Calculated properties

gas-phase abstraction Ru(C6H6)(chd) + NH2 → Ru(cyclo[CH2CHCHCHCHCH])(C6H6) + NH3, chd: 1,3-cyclohexadiene; transition-state theory with Eckart tunneling on ωB97M-V//ωB97X-D3(BJ) (remark: not checked against measurements); log₁₀ reaction probability per collision (100 °C, high-pressure limit) -6.1; log₁₀ reaction probability per collision (200 °C, high-pressure limit) -5.8; log₁₀ reaction probability per collision (300 °C, high-pressure limit) -5.6; log₁₀ reaction probability per collision (400 °C, high-pressure limit) -5.4